First-principles data

HSE06 predicts that TlBiOSe (P4/nmm) has a calculated minimum vertical gap between the valence and conduction bands of 1.19 eV, a calculated E<sub>g</sub>^SOC of 0.62 eV and a calculated minimum direct band gap with spin-orbit coupling of 0.91 eV.
HSE06 gives BrCoO<sub>2</sub>Ra (Cmcm, #63) a calculated minimum vertical gap between the valence and conduction bands of 3.70 eV and a calculated E<sub>g</sub>^SOC of 3.70 eV.
HSE06 predicts that Tl2ZrF6 (P42/mnm) has a calculated minimum vertical gap between the valence and conduction bands of 6.08 eV, a calculated E<sub>g</sub>^SOC of 5.60 eV and a calculated minimum direct band gap with spin-orbit coupling of 5.84 eV.
HSE06 gives O<sub>8</sub>P<sub>2</sub>PtRb (P-3, #147) a calculated minimum vertical gap between the valence and conduction bands of 0.33 eV.
HSE06 gives Rb₂KAt₃ (P-3m1, #164) a calculated minimum vertical gap between the valence and conduction bands of 3.94 eV, a calculated E<sub>g</sub>^SOC of 3.01 eV and a calculated minimum direct band gap with spin-orbit coupling of 3.01 eV.
HSE06 predicts that Rb2U3MoO12 (C2/m) has a calculated minimum vertical gap between the valence and conduction bands of 1.42 eV.
HSE06 gives Sr2MnF6 (P42/mnm) a calculated minimum vertical gap between the valence and conduction bands of 5.17 eV.
HSE06 gives C<sub>7</sub>H<sub>8</sub>ClNO<sub>6</sub> (P-1, #2) a calculated minimum vertical gap between the valence and conduction bands of 4.63 eV and a calculated E<sub>g</sub>^SOC of 4.61 eV.
HSE06 predicts that Cs₃RuF₆ (C2/m, #12) has a calculated minimum vertical gap between the valence and conduction bands of 2.79 eV.
r2SCAN predicts that CaCuSSe<sub>2</sub>Tb (Cmcm, #63) (remark: 4f levels left out) has a calculated minimum vertical gap between the valence and conduction bands of 1.62 eV.
HSE06 predicts that Mn3V2Si3O12 (P-1) has a calculated minimum vertical gap between the valence and conduction bands of 2.99 eV.
r²SCAN+U predicts that CuLiO<sub>9</sub>P<sub>3</sub> (P2<sub>1</sub>2<sub>1</sub>2<sub>1</sub>, #19) has a calculated minimum vertical gap between the valence and conduction bands of 2.77 eV.
HSE06 predicts that Bi2CdS4 (C2/m) has a calculated minimum vertical gap between the valence and conduction bands of 2.14 eV, a calculated E<sub>g</sub>^SOC of 1.51 eV and a calculated minimum direct band gap with spin-orbit coupling of 1.68 eV.
r²SCAN+rVV10 gives NH₄PbI₃ (Pnma, #62) a calculated minimum vertical gap between the valence and conduction bands of 2.80 eV and a calculated E<sub>g</sub>^SOC of 2.09 eV.
GW (G0W0@r²SCAN) gives In<sub>3</sub>O<sub>4</sub>P (P6<sub>3</sub>, #173) a calculated minimum vertical gap between the valence and conduction bands of 2.79 eV, a VBM quasiparticle weight Z of 0.78, a spectral weight of the quasiparticle peak at the CBM of 0.79, a calculated E<sub>g</sub>^SOC of 1.85 eV and a calculated minimum direct band gap with spin-orbit coupling of 2.78 eV.
HSE06 predicts that potassium vanadium chloride (K<sub>6</sub>V<sub>3</sub>Cl<sub>14</sub>) (P3, #143) has a calculated minimum vertical gap between the valence and conduction bands of 1.20 eV.
r2SCAN predicts that potassium palladium oxide (K<sub>2</sub>PdO<sub>3</sub>) (P6<sub>3</sub>/mcm, #193) has a calculated minimum vertical gap between the valence and conduction bands of 1.99 eV.
HSE06 gives AuO<sub>6</sub>SbTe (P-31c, #163) a calculated minimum vertical gap between the valence and conduction bands of 0.48 eV, a calculated E<sub>g</sub>^SOC of 0.25 eV and a calculated minimum direct band gap with spin-orbit coupling of 0.25 eV.
r2SCAN predicts that O<sub>8</sub>P<sub>2</sub>SnTl<sub>2</sub> (P-3, #147) has a calculated minimum vertical gap between the valence and conduction bands of 4.28 eV and a calculated E<sub>g</sub>^SOC of 4.02 eV.
HSE06 predicts that O<sub>6</sub>SbSnV (P-31c, #163) has a calculated minimum vertical gap between the valence and conduction bands of 1.99 eV and a calculated E<sub>g</sub>^SOC of 2.00 eV.
HSE06 gives FrInP<sub>2</sub>S<sub>7</sub> (C2, #5) a calculated minimum vertical gap between the valence and conduction bands of 3.15 eV, a calculated E<sub>g</sub>^SOC of 3.12 eV and a calculated minimum direct band gap with spin-orbit coupling of 3.14 eV.
HSE06 predicts that Fr₂CuAsBr₆ (Fm-3m, #225) has a calculated minimum vertical gap between the valence and conduction bands of 2.34 eV, a calculated E<sub>g</sub>^SOC of 1.01 eV and a calculated minimum direct band gap with spin-orbit coupling of 2.20 eV.
r2SCAN predicts that Hg3(AsO4)Cl (P213) has a calculated minimum vertical gap between the valence and conduction bands of 2.72 eV and a calculated E<sub>g</sub>^SOC of 2.58 eV.
r2SCAN gives lead uranium vanadium oxide (PbUV<sub>2</sub>O<sub>9</sub>) (P2<sub>1</sub>/c, #14) a calculated minimum vertical gap between the valence and conduction bands of 2.49 eV and a calculated E<sub>g</sub>^SOC of 2.20 eV.
HSE06 predicts that thallium silver zirconium selenide (Tl<sub>2</sub>Ag<sub>2</sub>ZrSe<sub>4</sub>) (C2/m, #12) has a calculated minimum vertical gap between the valence and conduction bands of 1.03 eV, a calculated E<sub>g</sub>^SOC of 0.87 eV and a calculated minimum direct band gap with spin-orbit coupling of 1.00 eV.
HSE06 gives lithium calcium americium oxide (Li<sub>6</sub>CaAmO<sub>6</sub>) (P-31c, #163) a calculated minimum vertical gap between the valence and conduction bands of 2.59 eV.
HSE06 predicts that AgP<sub>2</sub>Se<sub>6</sub>Y (P-31c, #163) has a calculated minimum vertical gap between the valence and conduction bands of 2.54 eV and a calculated E<sub>g</sub>^SOC of 2.38 eV.
HSE06 gives C<sub>6</sub>H<sub>10</sub>N<sub>2</sub>S<sub>2</sub> (C2/c, #15) a calculated minimum vertical gap between the valence and conduction bands of 2.85 eV and a calculated E<sub>g</sub>^SOC of 2.75 eV.
r2SCAN predicts that thorium zirconium fluoride (ThZr<sub>2</sub>F<sub>12</sub>) (C2/m, #12) has a calculated minimum vertical gap between the valence and conduction bands of 6.51 eV and a calculated E<sub>g</sub>^SOC of 6.47 eV.
HSE06 predicts that barium strontium silicide (BaSrSi<sub>4</sub>) (C222<sub>1</sub>, #20) has a calculated minimum vertical gap between the valence and conduction bands of 0.22 eV, a calculated E<sub>g</sub>^SOC of 0.09 eV and a calculated minimum direct band gap with spin-orbit coupling of 0.21 eV.
HSE06 predicts that barium silver lead chloride (BaAg<sub>2</sub>PbCl<sub>6</sub>) (R3, #146) has a calculated minimum vertical gap between the valence and conduction bands of 4.18 eV, a calculated E<sub>g</sub>^SOC of 3.44 eV and a calculated minimum direct band gap with spin-orbit coupling of 3.61 eV.
HSE06 gives Pb2PaCl8 (C2/m) a calculated minimum vertical gap between the valence and conduction bands of 2.95 eV.